PET-MAD-S 1.6 (machine-learned potential) run on AuPd₂InSn₂ in P3̄m1, no. 164 finished: average volume per atom = 20.0 Å³ per atom